{"compound": "Pt3SnBi5", "space_group": "P2/m, #10", "method": "r2SCAN meta-GGA", "E_f [eV atom⁻¹]": -0.31}